Crystal	System	Method	Remark	C_Q(¹⁷O) [MHz]	EFG asymmetry parameter η
amorphous InGaZnO4 (cooled at 270 K/ps)	O atom (bonded to 3 In and 1 Zn; 2.78 Å from the defect) at an O vacancy (charge 0; the missing O was bonded to 2 In and 2 Zn; nearest metals In at 1.4 Å, Zn at 2.0 Å, Zn at 2.0 Å, Zn at 3.3 Å and Ga at 3.3 Å)	r²SCAN	such values missed their lab check; a learned potential made the glass; the structure isn't a minimum in HSE06; includes a lasting rearrangement of the glass	-3.02	0.57